Computed values

4H-SiC [P63mc], Cl on C's site next to Ti on Si's site, 4H polytype, charge -1, spin 1, on the quasi-cubic site of C and the quasi-cubic site of Si, about Cs symmetry / HSE06 / N↑ − N↓ summed over all C atoms 0.29 electrons / N↑ − N↓ summed over all Cl atoms 0.07 electrons / N↑ − N↓ summed over all Si atoms 0.34 electrons / N↑ − N↓ summed over all Ti atoms 1.30 electrons